First-principles data

## MoW3 in I4/mmm, under +1% of biaxial strain in the (001) plane
SCAN results
density of states within about 0.4 eV of the Fermi level: 0.460 states/eV per atom

## Ta5NbN3 in Cm, no. 8
vdW-DF-cx results
density of states within about 0.4 eV of the Fermi level: 0.378 states/eV per atom

## MoPt2Si3 in Pmc2_1, no. 26, neutral point defect V_Pt (5-fold site), 24-atom cell
PBE results
density of states within about 0.4 eV of the Fermi level: 0.207 states/eV per atom

## Sr2CuO4 in I4/mmm, no. 139, point defect N_O (next to 1 Cu), 1 in 20
AM05 results
density of states within about 0.4 eV of the Fermi level: 0.480 states/eV per atom

## Hf2Zr3N5 in C2/m, no. 12, neutral point defect V_Hf, 30-atom cell
r²SCAN+SOC results
density of states within about 0.4 eV of the Fermi level: 0.236 states/eV per atom

## Ta5NbC6 in P2/m, no. 10
PBEsol results
density of states within about 0.4 eV of the Fermi level: 0.317 states/eV per atom

## TiNiSi2 in P4/mmm, no. 123
SCAN results
density of states within about 0.4 eV of the Fermi level: 0.460 states/eV per atom

## Hf6O in P-31c, no. 163
r²SCAN results
density of states within about 0.4 eV of the Fermi level: 0.515 states/eV per atom

## HfZrH4 in Imma
PBE results
density of states within about 0.4 eV of the Fermi level: 0.232 states/eV per atom

## YTaSi2 in Pmc2_1, no. 26
PBE results
density of states within about 0.4 eV of the Fermi level: 0.339 states/eV per atom

## VMo3N4 in P-3m1
PBE results
density of states within about 0.4 eV of the Fermi level: 0.421 states/eV per atom

## TaWMo2P4 in Cm, no. 8, neutral point defect V_P (next to 3 Mo and 3 W), 24-atom cell
PBE results
density of states within about 0.4 eV of the Fermi level: 0.550 states/eV per atom

## LiPdAl2 in Fm-3m, no. 225, point defect Ni_Pd, 25% Ni
r²SCAN results
remark: doubtful
density of states within about 0.4 eV of the Fermi level: 0.210 states/eV per atom

## W3Mo2Si10 in C2/m, no. 12
r²SCAN results
density of states within about 0.4 eV of the Fermi level: 0.095 states/eV per atom

## V3Cr in Fm-3m, no. 225
PBEsol results
density of states within about 0.4 eV of the Fermi level: 1.355 states/eV per atom

## Ta2NbN3 in P-6
PBE results
density of states within about 0.4 eV of the Fermi level: 0.116 states/eV per atom

## HfW2TiO8 in Pmmm
MS2 results
density of states within about 0.4 eV of the Fermi level: 0.602 states/eV per atom

## TaW2MoS8 in P-6m2, no. 187
PBE+D3(BJ) results
density of states within about 0.4 eV of the Fermi level: 0.173 states/eV per atom

## lautite (CuAsS) in Pnma, P substituting for As, 12.5% P
PBEsol+D3(BJ) results
density of states within about 0.4 eV of the Fermi level: 0.100 states/eV per atom

## TaWTi6C8 in P2/m, no. 10
rev-vdW-DF2 results
density of states within about 0.4 eV of the Fermi level: 0.268 states/eV per atom
energy of mixing from WTi3C4 and TaTi3C4 in the R-3m structure: 0.549 meV/atom

## MoSeTe in Pm, Br substituting for Se (site 1 of 4), 1 in 8
r²SCAN+D3(BJ) results
density of states within about 0.4 eV of the Fermi level: 0.291 states/eV per atom

## HfTiSi3Ge in Cm, no. 8
r²SCAN+rVV10 results
density of states within about 0.4 eV of the Fermi level: 0.272 states/eV per atom

## Hf2Zr2CN3 in R-3m, no. 166, point defect O_N (next to 3 Hf and 3 Zr), 1 in 12
WC results
density of states within about 0.4 eV of the Fermi level: 0.280 states/eV per atom

## rock-salt InTe, neutral point defect N_i, 32-atom cell
PBEsol results
density of states within about 0.4 eV of the Fermi level: 0.405 states/eV per atom